DFT results

| Crystal | Space group | Functional | Remark | Result |
|---|---|---|---|---|
| Ba5Ag | C2/m | DFT-r2SCAN | - | stiffness matrix element C11 23.1 GPa; stiffness matrix element C12 4.9 GPa; stiffness matrix element C13 5.4 GPa; stiffness matrix element C22 25.0 GPa; stiffness matrix element C23 3.0 GPa; stiffness matrix element C33 21.4 GPa |
| Ca2HfP4Zr | P2/m | DFT-r2SCAN | - | stiffness matrix element C46 20.6 GPa |
| Ga2SiY2 | C2/m | DFT-r2SCAN | - | stiffness matrix element C46 0.8 GPa |
| CdSnSbAs | Cc | r2SCAN+rVV10 | - | stiffness matrix element C11 84.8 GPa; stiffness matrix element C12 26.1 GPa; stiffness matrix element C13 41.3 GPa; stiffness matrix element C22 84.8 GPa; stiffness matrix element C23 41.3 GPa; stiffness matrix element C33 68.4 GPa |
| C14H15BrO | P2_1 | r2SCAN+rVV10 | - | stiffness matrix element C46 -0.4 GPa |
| RbS3Te | P-1 | r2SCAN+rVV10 | - | stiffness matrix element C24 -3.7 GPa; stiffness matrix element C25 0.2 GPa; stiffness matrix element C26 2.7 GPa; stiffness matrix element C34 5.1 GPa; stiffness matrix element C35 -2.6 GPa; stiffness matrix element C36 -1.3 GPa |
| As2CaMnO7 | P2_1/c | r2SCAN+U | - | stiffness matrix element C46 -15.3 GPa |
| CuO4Se | P-1 | DFT-r2SCAN | - | stiffness matrix element C44 33.6 GPa; stiffness matrix element C55 19.8 GPa; stiffness matrix element C66 19.9 GPa; stiffness matrix element C14 -15.5 GPa; stiffness matrix element C15 -4.2 GPa; stiffness matrix element C16 6.2 GPa |
| BiFeO4 | Cmmm | r2SCAN+U | - | stiffness matrix element C44 89.5 GPa; stiffness matrix element C55 76.9 GPa; stiffness matrix element C66 35.0 GPa |
| IrMoTaV | F-43m | DFT-r2SCAN | - | stiffness matrix element C11 421 GPa; stiffness matrix element C12 172 GPa; stiffness matrix element C44 105 GPa |
| Y4Pt3Ag | Pm | DFT-r2SCAN | - | stiffness matrix element C46 2.7 GPa |
| C14H14AgClN4O6 | C2/c | r2SCAN+rVV10 | - | stiffness matrix element C46 5.6 GPa |
| P2RhSi3 | P1 | DFT-r2SCAN | - | stiffness matrix element C11 237 GPa; stiffness matrix element C12 83.1 GPa; stiffness matrix element C13 92.2 GPa; stiffness matrix element C22 281 GPa; stiffness matrix element C23 51.6 GPa; stiffness matrix element C33 197 GPa |
| Ir2Pt4W | C2/m | DFT-r2SCAN | - | stiffness matrix element C44 160 GPa; stiffness matrix element C55 107 GPa; stiffness matrix element C66 175 GPa; stiffness matrix element C15 -14.0 GPa; stiffness matrix element C25 3.5 GPa; stiffness matrix element C35 20.7 GPa |
| AlCoNiSc2 | Imm2 | DFT-r2SCAN | - | stiffness matrix element C44 25.4 GPa; stiffness matrix element C55 68.1 GPa; stiffness matrix element C66 47.1 GPa |
| Ag6ScY2 | C2/m | DFT-r2SCAN | elastically unstable | stiffness matrix element C44 -3.2 GPa; stiffness matrix element C55 39.4 GPa; stiffness matrix element C66 6.1 GPa; stiffness matrix element C15 -2.7 GPa; stiffness matrix element C25 8.5 GPa; stiffness matrix element C35 -1.2 GPa |